With HSE06@PBE, we obtain for the (111) surface of Cs2GeCl6 (Fm-3m) (5.7 Å film) an ionization energy of 7.52 eV. Calculations on an InGaAlAs3(100) slab (Imm2, no. 44) (8.2 Å slab) with PBE yield an ionization energy of 4.96 eV.